Simulation summary

compound, symmetry, case, theory, remark, result
Cr₂Rh₃Pt₄(001) surface, C2/m, 15.3 Å thick layer, DFT (LDA), not the ground state, work function 4.80 eV
fergusonite-type CaMoO₄, -, "Sc dopant on a Mo site, 1/4 substitution", r²SCAN+rVV10, -, net spin moment of the cell 3 μB; largest spin moment on one atom 0.756 μB
Cd₃S₂Te, P3m1, "neutral Cd vacancy defect (next to 4 S), 24-atom host supercell, chemical potentials taken from the elemental phases", mBEEF, doubtful: it includes the strain energy of another functional's geometry, defect formation energy 3.44 eV
Pt3In, P63/mmc, "(0001) surface, 6.9 Å film", r²SCAN+rVV10, -, surface energy 1.76 J/m2
MgLaPdAg, R3m, -, optB88-vdW, doubtful: it includes the strain energy of another functional's geometry, energy of formation -0.56 eV/atom
Ti₃VC₂N₂, P4/mmm, -, DFT-r2SCAN, -, lattice constant a 4.222 Å; lattice constant c 4.262 Å
Fe₅Co₂Pt₂Ni(110) surface, P4mm, 5.7 Å thick layer, DFT-PBEsol, -, work function 4.97 eV
MoCo3, Pmmn, "(100) surface, 8.0 Å film", MS0, doubtful, theoretical band gap 0.00 eV
Sr₂Ir₃AgSn₄, P4̄m2, "neutral Ag antisite on the Sn site (site 1 of 3), 30-atom host supercell, chemical potentials taken from the elemental phases", DFT-HSE06, doubtful: it includes the strain energy of another functional's geometry, defect formation energy 1.61 eV
Hf₅NbN₆, R32, -, optB88-vdW, -, density of states within about 0.4 eV of the Fermi level 0.289 states/eV per atom
In9Sn2Bi, P4/mmm, "neutral In-on-Sn antisite, 24-atom cell, from the pure elements", DFT-PBEsol, -, defect formation energy -0.01 eV
Au₄Cu₂Zn₃, -, "slab model of the (001) surface, thickness ≈ 12 Å, indices referred to the ordered cell, Pd substituted for the outermost Au", BEEF-vdW, doubtful, density of states within about 0.2 eV of the Fermi level 0.310 states/eV per atom
WRhCo₂, Amm2, -, DFT-HSE06, -, density of states within about 0.4 eV of the Fermi level 0.365 states/eV per atom; spin polarisation near the Fermi level 8.37 %; largest spin moment on one atom 1.629 μB
BaSrPtSi, -, "slab model of the (112̄0) surface, thickness ≈ 11 Å, indices referred to the ordered cell, La substituted for the outermost Ba", DFT-PBEsol, -, density of states within about 0.2 eV of the Fermi level 0.812 states/eV per atom
HfGe₂SiO₈, Pm, "Sb dopant on a Si site, 1/4 substitution", DFT-HSE06, -, substitution energy 5.26 eV
MgMnGe(100) surface, P4/nmm, 3.8 Å thick layer, DFT-PBEsol, -, surface energy 1.44 J/m2